DFT results

## the gas-phase dissociative ionization e⁻ + GaClI2 → GaClI + I⁺ + 2 e⁻
r²SCAN-D4//ωB97X-D3(BJ) results
remark: not checked against measurements
thermodynamic threshold energy at 0 K: 13.17 eV

## gas-phase ion-pair formation e⁻ + Al(C5Me5)Me2 → AlMe2⁺ + C5Me5⁻ + e⁻
PBE0-D3(BJ)//ωB97X-D3(BJ) results
remark: not checked against measurements
thermodynamic threshold energy at 0 K: 8.14 eV

## dissociation of an isolated NClBr molecule into NBr and Cl⁻ upon capture of a free electron
PBE0-D3(BJ)//ωB97X-D3(BJ) results
remark: not checked against measurements
thermodynamic threshold energy at 0 K: -1.39 eV

## dissociative electron attachment to gas-phase P(O)H yielding PO⁻ + H
PBE0-D3(BJ)//ωB97X-D3(BJ) results
remark: not checked against measurements
thermodynamic threshold energy at 0 K: 1.44 eV

## dissociative electron attachment to gas-phase CF$_3$CN yielding CF$_3$C⁻ + N, parent molecule: trifluoroacetonitrile
B2GP-PLYP-D3(BJ)//ωB97X-D3(BJ) results
remark: not checked against measurements
thermodynamic threshold energy at 0 K: 6.70 eV

## dissociative electron attachment to gas-phase TeO$_2$ yielding TeO⁻ + O
PBE0-D3(BJ)//ωB97X-D3(BJ) results
remark: not checked against measurements
thermodynamic threshold energy at 0 K: 1.82 eV

## dissociation of an isolated MoOCl$_4$ molecule into MoCl$_4$ and O⁻ upon capture of a free electron
ωB97M-V//ωB97X-D3(BJ) results
remark: not checked against measurements; unsure, as CCSD(T) disagrees
thermodynamic threshold energy at 0 K: 2.87 eV

## the gas-phase dissociative electron attachment e⁻ + GaCl3(CO) → GaCl2(CO) + Cl⁻
r²SCAN-D4//ωB97X-D3(BJ) results
remark: not checked against measurements
thermodynamic threshold energy at 0 K: 0.67 eV

## electron-impact ion-pair formation from gas-phase Ni(CO)(N$_2$) producing Ni(CO)⁻ and N$_2$⁺
CCSD(T)//ωB97X-D3(BJ) results
remark: not checked against measurements; some of this molecule's thresholds have a large triples correction
thermodynamic threshold energy at 0 K: 16.02 eV

## gas-phase dissociative electron attachment e⁻ + tBu-dad → (CH3)3CNCHCHNC(CH2)(CH3)2 + H⁻, parent molecule: 1,4-di-tert-butyl-1,4-diazabutadiene
ωB97M-V//ωB97X-D3(BJ) results
remark: not checked against measurements
thermodynamic threshold energy at 0 K: 3.58 eV

## appearance of Mo⁺ from gas-phase MoO under electron impact (co-products: O + 2 e⁻)
ωB97M-V//ωB97X-D3(BJ) results
remark: not checked against measurements
thermodynamic threshold energy at 0 K: 12.08 eV

## gas-phase dissociative ionization e⁻ + WO2(NMe2) → WO(NMe2)⁺ + O + 2 e⁻
ωB97M-V//ωB97X-D3(BJ) results
remark: not checked against measurements; a ground state's spin is unsure; spin-contaminated
thermodynamic threshold energy at 0 K: 14.64 eV

## gas-phase dissociative ionization e⁻ + Hnacnac → CH3NHCCHC(CH3)NCH3 + CH3⁺ + 2 e⁻, parent molecule: N,N'-dimethyl-2,4-pentanediimine (enamine)
ωB97M-V//ωB97X-D3(BJ) results
thermodynamic threshold energy at 0 K: 14.04 eV

## gas-phase dissociative ionization e⁻ + ZrCp(NH2)2 → Zr(NH2)2⁺ + Cp + 2 e⁻
PBE0-D3(BJ)//ωB97X-D3(BJ) results
remark: not checked against measurements
thermodynamic threshold energy at 0 K: 10.46 eV

## e + CH$_2$FCF$_3$ → CH$_2$F + CF$_3$+ + 2e (dissociative ionization, gas phase), parent molecule: 1,1,1,2-tetrafluoroethane
CCSD(T)//ωB97X-D3(BJ) results
thermodynamic threshold energy at 0 K: 13.22 eV

## the gas-phase dissociative ionization e⁻ + InMe2(hfac) → InMe(hfac)⁺ + CH3 + 2 e⁻, hfac: hexafluoroacetylacetonato
B2GP-PLYP-D3(BJ)//ωB97X-D3(BJ) results
remark: not checked against measurements
thermodynamic threshold energy at 0 K: 9.43 eV